DFT results

Ir2PbY5 [Fmmm], substitutional Sc on the Y site (Sc_Y) (3-fold site), substituted fraction x = 1/20; PBEsol; unit cell dimension a: 10.85 Å; lattice constant b: 10.88 Å; lattice constant c: 13.42 Å; mean distance between the dopant and its 3 nearest neighbours: 2.749 Å; lattice volume change on a per-atom basis: -0.791 %
K4O4Th [C2/m], (010) facet, film thickness 3.7 Å; HSEsol+SOC; calculated band-gap energy: 2.2 eV
As2GaIn [Amm2], (110) facet, film thickness 8.7 Å; r2SCAN; WF: 4.4 eV
Al2As4In3P [Imm2], (100) facet, film thickness 4.1 Å; r2SCAN+D3(BJ); electron affinity χ: 3.5 eV
STeW, neutral vacancy on the Te sublattice (V_Te) in a sheet, 48-atom host supercell; LDA (remark: doubtful); electron affinity χ: 5.2 eV
MoTa3 [P-1], neutral antisite Ta on the Mo sublattice (Ta_Mo), 32-atom host supercell; HSE06; density of states within about 0.4 eV of the Fermi energy: 0.872 states/eV per atom
Co16Ni2P9 [P1], distant dopant pair; LDA; density of states within about 0.4 eV of the Fermi energy: 1.002 states/eV per atom; spin polarization near EF: -33.16 %; cell spin magnetic moment: 6.301 μ_B; highest spin magnetic moment among all atomic sites: 0.857 μ_B
Hf2S3Se3Zr [R3], substitutional Mo on the Zr site (Mo_Zr), substituted fraction x = 1/4; r2SCAN+rVV10; substitution energy E_sub: 4.0 eV
PtPd3Al3Ge [R3], neutral Pt vacancy, 32-atom cell, from the pure elements; MACE-MPA-0 (machine-learned potential); defect formation energy: 2.4 eV
Co7IrTi8 [I4/mmm]; PET-OMat-S (machine-learned potential); ΔHf: -0.5 eV atom⁻¹
AlSiSrZn2 [I4mm], (100) facet, film thickness 8.5 Å; HSE12s (remark: doubtful: it includes the strain energy of another functional's geometry); surface energy per unit area: 0.9 J m-2
Co2MgZr3 [P4/mmm], (101) facet, film thickness 5.9 Å; r2SCAN (remark: doubtful); WF: 3.8 eV
GaPt12Sn3 [P4/mmm], substitutional Au on the Pt site (Au_Pt) (site 2 of 5), substituted fraction x = 1/24; r2SCAN; density of states within about 0.4 eV of the Fermi energy: 0.322 states/eV per atom
Cs2AgInCl6 (caesium silver indium chloride) [I4/mmm], substitutional Te on the Cl site (Te_Cl), substituted fraction x = 1/18; CAM-B3LYP; calculated largest spacing between adjacent energy levels near the Fermi level: 0.762 eV; calculated energy separation between the highest filled and lowest empty states: 0.000 eV; cell spin magnetic moment: 1 μ_B; highest spin magnetic moment among all atomic sites: 0.675 μ_B
As3Ga6P2Sb [Cm], (010) facet, film thickness 17.9 Å; mBEEF (remark: doubtful: it includes the strain energy of another functional's geometry); surface energy per unit area: 0.6 J m-2
CoCuIn2 [P6/mmm], Pb substituting for In (next to 6 Cu), 1 in 18; r2SCAN; substitution energy E_sub: 0.8 eV